Computed values

hydroxylated (101) surface of α-cristobalite SiO2, 4.9 OH nm⁻², all single silanols, reaction O-HfCl3* + tBuOH → O-HfCl2(OtBu)* + HCl (co-reactant's ligand exchange; following O-H* + HfCl4 → O-HfCl3* + HCl; the grafted Hf is bonded to one O and one OH of the surface), 1.63 nm² surface cell
functional: transition-state theory on rev-vdW-DF2//r2SCAN+rVV10
remark: r2SCAN+rVV10 missed its lab check on barriers; the products lie above the transition state
base-10 logarithm of the rate constant (s⁻¹) at 100 °C, with the adsorbed state as the initial state: 3.3
base-10 logarithm of the rate constant (s⁻¹) at 200 °C, with the adsorbed state as the initial state: 5.2
base-10 logarithm of the rate constant (s⁻¹) at 300 °C, with the adsorbed state as the initial state: 6.5
base-10 logarithm of the rate constant (s⁻¹) at 400 °C, with the adsorbed state as the initial state: 7.3

otherwise hydrogen-covered silicon (001)-(2×1) surface, reaction Br* + H* → HBr(g) (recombinative desorption) at neighbouring atoms of two dimers in one row (Si-Br and Si-H), 2.36 nm² surface cell
functional: transition-state theory on r2SCAN+rVV10
remark: this method missed its lab check on barriers; the products lie above the transition state
log10(k/s⁻¹) at 400 °C: -7.2
log10(k/s⁻¹) at 600 °C: -2.3
log10(k/s⁻¹) at 800 °C: 0.7
log10(k/s⁻¹) at 1000 °C: 2.8

otherwise hydrogen-covered silicon (001)-(2×1) surface, reaction SnH3* → SnH* + H2(g) (elimination from an adsorbed fragment; the group's H leaves with one of its own H atoms) at the two atoms of one dimer (Ge-SnH3 and Ge-H), 2.36 nm² surface cell
functional: transition-state theory on ωB97M-V//r2SCAN+rVV10 with a CCSD(T) cluster correction
remark: not checked against measurements; a higher saddle may lie on the way; the surface rearranged as it relaxed
log10(k/s⁻¹) at 400 °C: 2.2
log10(k/s⁻¹) at 600 °C: 4.6
log10(k/s⁻¹) at 800 °C: 6.1
log10(k/s⁻¹) at 1000 °C: 7.2